Computed values

We ran r2SCAN with semicore states on a Ga atom (bonded to 4 O at 1.83 to 1.93 Å) in InGaZnO4 (amorphous, low density, 5.53 g/cm³) (defect-free, quenched sample 4) (remark: such values missed their lab check; a learned potential made the glass) and found that its quadrupole coupling C_Q of ⁷¹Ga is 22.2 MHz.